Simulation summary

Calculations on a neutral O-site vacancy (site 3 of 4) in V2Al2O7 in #15 (44-atom simulation cell) with GGA-PBEsol yield an average displacement of first-nearest-neighbor atoms away from the defect site of 0.365 angstrom and a maximum atomic displacement in the host lattice of 0.762 angstrom.